Simulation summary

When Ba2SeSI2 (space group C2, no. 5) is calculated with BEEF-vdW, the E_mix (ref. BaSI and BaSeI, both C2/m) is 9.027 meV atom⁻¹.